Computed values

compound, space group, system, method, density of states within about 0.2 eV of the Fermi energy [states/eV per atom], mean Fermi velocity ⟨v_F⟩ [10⁵ m/s], spin polarization P close to the Fermi level [%], maximum local spin moment [Bohr magnetons], elastic strain energy [meV/atom], mean in-plane stress σ_∥ (positive = tensile) [GPa]
PdNi2Ga intermetallic, P4/mmm, +0.8% biaxial strain in the (110) plane, MS-PBEl, 0.516, 3.246, -59.82, 0.505, 1.421, 2.565